Calculated properties

* bare Cu(111), reaction C2H3O2* + H2 → AcOH + H* at a full inhibitor layer of acetic acid (bound by AcOH → C2H3O2* + ½ H2; 6.7 per nm²), 1.48 nm² cell: RPBE//r2SCAN+rVV10 (remark: r2SCAN+rVV10 missed its lab check on layers' densities and losses; other bonds change too) reaction energy (from the separated reactants to the adsorbed products) 0.28 eV, reaction energy (from the separated reactants to the separated products) -0.55 eV, desorption energy of the gaseous product -0.83 eV
* β-Si3N4(0001) with 6.0 NH2 and 6.0 NH per nm², after adsorbing 0.7 HCl per nm², 1.50 nm² cell: r2SCAN+rVV10 number of broken back bonds in the cell 0.0
* HF/α-Al₂O₃(11̄02) (clean surface), coverage 0.82 per nm², reacted: split into F (on Al) and H (on O), 1 F-H bond opened: RPBE-D3//r2SCAN+rVV10 (remark: not checked against measurements) reactive adsorption energy from the gas (negative if exothermic) -2.01 eV
* cubic scandium(III) oxide (No. 206), Si at an interstitial site: DD-RSH-CAM (remark: a lower state may be missing; a further charge may be stable; this method missed its lab check) highest stable charge 4 e, lowest stable charge -2 e
* few-layer H-MoTe₂ (3 layers, AbA BaB AbA stacking order), stacking written from the bottom layer up, anion sites capitalized: optB86b-vdW (remark: not checked against measurements) lattice constant (fixed at the lone layer's) 3.518 Å, interlayer binding energy (per interface) 26.09 meV/Å², electrostatic potential step (vacuum above minus below) 0.0 mV, out-of-plane 2D polarization (positive upward) 0.000 pC/m
* reaction InCl₃(PH₃)(g) + e⁻ → InCl₂(PH₃)⁺(g) + Cl(g) + 2e⁻: CCSD(T)//ωB97X-D3(BJ) (remark: not checked against measurements) thermochemical threshold energy at 0 K 10.92 eV
* gas-phase reaction SnMe3Ph → SnMe3 + Ph: r2SCAN-D4//PBE0-D3(BJ) (remark: not checked against measurements) bond dissociation enthalpy at 298 K 300.8 kJ/mol
* reaction Rh(C2H4)2(Cp)* + O* → Rh(cyclo[CCHCHCHCH])(C2H4)2* + OH* on Rh(211): rev-vdW-DF2 (remark: this method missed its lab check) activation barrier from the separately adsorbed reactants 1.37 eV